DFT results

3C-SiC [F-43m], N on C's site, charge +1, no free-carrier scattering, 1e20 defects/cm³ | r2SCAN + T-matrix and Boltzmann transport (remark: this method missed its lab check on dopants that give free carriers; the defect's scattering is probably a little low; the change in the bonds probably reaches beyond the atoms calculated) | reduction of the lattice thermal conductivity at 300 K 4.2 % | added thermal resistivity at 300 K 0.086 m K/kW